DFT results

According to DFT-r2SCAN, MnVZr in Amm2 has a Zr 4d orbital occupancy per atom of 3.2, an occupied Zr 4d band centre relative to EF of -1.52 eV, a V 3d orbital occupancy per atom of 3.9, an occupied V 3d band centre relative to EF of -1.35 eV, a Mn 3d orbital occupancy per atom of 5.7 and an occupied Mn 3d band centre relative to EF of -2.32 eV.
According to DFT-r2SCAN, HoCuIn in P-62m has a Ho 5d orbital occupancy per atom of 2.2, an occupied Ho 5d band centre relative to EF of -2.18 eV, a Cu 3d orbital occupancy per atom of 9.7, an occupied Cu 3d band centre relative to EF of -3.35 eV, an In 5s orbital occupancy per atom of 1.1 and an occupied In 5s band centre relative to EF of -5.96 eV.
At the r²SCAN+U level, CrF6GaTl2 in Pmmn shows a Tl 6s orbital occupancy per atom of 1.8, a band center ε_6s − E_VBM of occupied Tl states of -3.52 eV, a Tl 6p orbital occupancy per atom of 0.5, a band center ε_6p − E_VBM of occupied Tl states of -3.78 eV, a Ga 4s orbital occupancy per atom of 1.6 and a band center ε_4s − E_VBM of occupied Ga states of -1.80 eV.
At the DFT-r2SCAN level, AlErPd in Pnma shows an Er 5d orbital occupancy per atom of 2.0, an occupied Er 5d band centre relative to EF of -2.62 eV, a Pd 4d orbital occupancy per atom of 9.2, an occupied Pd 4d band centre relative to EF of -4.00 eV, an Al 3p orbital occupancy per atom of 2.3 and an occupied Al 3p band centre relative to EF of -2.84 eV.